Computed values

* Mg2PbCl6 (space group P-31m, trigonal): PBEsol bulk modulus 38 GPa
* CsAuS2O8 (space group P-1): MACE-MPA-0 (machine-learned potential) bulk modulus 15 GPa
* RaMnTeO6 (space group P312, trigonal): SCAN bulk modulus 98 GPa
* Mg2Pt9Ir (space group P4/mmm): HSE06 (remark: doubtful) bulk modulus 217 GPa
* TaPt2Ni (space group Pmmn, orthorhombic): r²SCAN bulk modulus 271 GPa
* SrCaY2O8 (space group Cm): MACE-MPA-0 (machine-learned potential) bulk modulus 85 GPa
* Ga4B3N7 (space group R3m, rhombohedral): HSE06 bulk modulus 246 GPa
* RbGeBi (space group P63mc): N12 bulk modulus 21 GPa
* Na2InAlSe4 (space group I-4): AM05 bulk modulus 25 GPa
* HfTiRuFe (space group P4mm, tetragonal): PET-OMat-S (machine-learned potential) bulk modulus 180 GPa
* Sc2CoIn8 (space group P4/mmm, tetragonal): r²SCAN bulk modulus 73 GPa
* MgLu2SiO6 (space group R-3, rhombohedral): MACE-MPA-0 (machine-learned potential) bulk modulus 111 GPa
* TaMo6 (space group R-3m, rhombohedral): PET-MAD-S 1.6 (machine-learned potential) bulk modulus 175 GPa
* Cd4SSe2Te (space group R3m, rhombohedral): PET-MAD-S 1.6 (machine-learned potential) bulk modulus 47 GPa
* In3SiN (space group Cmcm, orthorhombic): MACE-MPA-0 (machine-learned potential) bulk modulus 58 GPa
* Ni2Ag3 (space group I4/mmm, tetragonal): r²SCAN bulk modulus 127 GPa